We ran r2SCAN+rVV10 with HSE06 band edges on a substitutional iron impurity at the tin site (Fe<sub>Sn</sub>) in Ag<sub>2</sub>SnTeS<sub>2</sub> (Imm2, No. 44) (remark: further charges may be stable) and found that its unpaired electrons (charge +1) is 1 and its unpaired electrons (charge -1) is 5.
We ran r2SCAN on zirconium silicate (100) (I4<sub>1</sub>/amd, No. 141) (top layer O, then ZrSiO<sub>2</sub>, from the bulk band edges) and found that its electron affinity is 2.91 eV.